Computed values

- cubic MgAl2 (Fd-3m, No. 227): MACE-MPA-0 (machine-learned potential) (remark: without LO-TO splitting) highest phonon wavenumber at q = 0 (without LO–TO splitting) 302 1/cm
- γ-Nb4N3 (I4/mmm, No. 139): DFT-PBEsol density of electronic states g(E) within roughly 0.2 eV on either side of the Fermi level 0.384 states/eV per atom
- trigonal Pb3P2As4I4 (P3m1, No. 156): DFT-PBE density ρ 4.686 g cm⁻³, avg. NN distance r_NN 2.546 Å, unit-cell edge length a 7.260 Å, length of lattice vector c 11.57 Å, first-shell ⟨d⟩ at the Pb site 3.597 Å
- trigonal Ga4TeSe2S (P3m1, No. 156): PET-OMat-S+D3(BJ) (machine-learned potential) C44 8.43 GPa, ν (Hill average) 0.258